compound; symmetry; system; functional; remark; substitution energy [eV]
Al4N3P; #36; O(N) (site 1 of 2), 1 of 18 replaced; rVV10; doubtful: it includes the strain energy of another functional's geometry; -1.48